DFT results

At the GW (G₀W₀@PBE) level, ZrGeO$_4$ (P$\bar{4}$m2) (on the lattice of ZrTiO4) shows a theoretical band gap of 1.56 eV.
At the DFT (PBE) level, SrPbSn$_2$Se$_6$ (P4/mmm) (on the lattice of BaPbSn2Se6) shows a theoretical band gap of 0.00 eV.
At the HSEsol level, ordered In$_{0.4}$Ga$_{0.4}$Al$_{0.2}$P (R3m) (-3.6% biaxial strain in the (0001) plane) shows a theoretical band gap of 1.36 eV.
At the HSE06@PBE level, Al$_3$Ta$_3$N$_8$ (P$\bar{6}$) (at 15 GPa) shows a theoretical band gap of 2.05 eV.